## ordered Mg₀.₇₅Cd₀.₂₅Te (P-43m, #215), substitutional Co impurity at the Cd site, ordered alloy
r2SCAN+rVV10 results
Q_Bader(Co), q = +1: 0.66 e
Q_Bader(Co), q = 0: 0.66 e
Q_Bader(Co), q = -1: 0.38 e

## clean CoO(100), top Co atom (originally bonded to 5 O) carrying 2 CF3COO (the surface has 2 H on its O atoms), A = 1.42 nm² per surface cell
r2SCAN+rVV10 results
remark: includes a rearrangement of the surface
Bader charge on Co: 1.25 e
Σq_Bader over the ligands: -1.62 e
outward relaxation of the Co atom: 1.10 Å
shortest bond length between the Co atom and the surface: 1.93 Å
CN of Co to the surface (remaining bonds, excluding ligands): 2